Calculated properties

- SnGeO4 [I41md], (110) surface, 9.2 Å film: rev-vdW-DF2 electron affinity 6.3 eV
- ZrGe2O6 [P-31m], (10-10) surface, 12.7 Å film: DFT-HSE06 electron affinity 3.6 eV
- monoclinic Al1 B1 In2 Sb4(010) surface [Cm, No. 8], 6.4 Å thin film: DFT-HSE06 (remark: doubtful) electron affinity 4.8 eV
- rhombohedral B2 N1 P1(11-20) surface [R3m, No. 160], 5.8 Å thin film: DFT-r2SCAN electron affinity 4.2 eV
- monoclinic Hg2 S1 Te3 Zn2(010) surface [Cm, No. 8], 8.7 Å thin film: DFT-r2SCAN electron affinity 4.1 eV
- tetragonal Bi1 Cs1 Sr1(101) surface [P4/nmm, No. 129], 9.6 Å thin film: DFT-PBEsol electron affinity 1.9 eV
- orthorhombic Al1 In1 O3(100) surface [Pnma, No. 62], 10.5 Å thin film: DFT-r2SCAN electron affinity 4.6 eV
- monoclinic Sb1 Sc1 Se3 [P21/m, No. 11], ultrathin sheet, layer number N = 1: vdW-DF-cx electron affinity 4.7 eV
- tetragonal Cs2 Hg1 Sn1 Te4(100) surface [I-42m, No. 121], 4.5 Å thin film: r2SCAN+D3(BJ) electron affinity 3.5 eV
- monoclinic Al2 In3 N1 P4(010) surface [Cm, No. 8], 7.8 Å thin film: DFT-r2SCAN electron affinity 3.9 eV
- 12H-cadmium iodide [P-3m1, No. 164], ultrathin sheet, layer number N = 1: rev-vdW-DF2 electron affinity 4.1 eV
- SnZnO2 [Pm], (010) surface, 11.9 Å film: vdW-DF2 electron affinity 3.6 eV
- hexagonal Ba1 Cd1 O1 S1(11-20) surface [P63mc, No. 186], 8.3 Å thin film: DFT-HSE06 electron affinity 2.0 eV
- Fr4TlBr5 [I4], (110) surface, 16.0 Å film: DFT-HSE06 electron affinity 1.0 eV
- CrClBr2 [C2/m], sheet, 2 layers: HLE17 electron affinity 7.1 eV
- β-PbO2 [P42/mnm], (001) surface, 8.5 Å film: DFT-HSE06 electron affinity 6.6 eV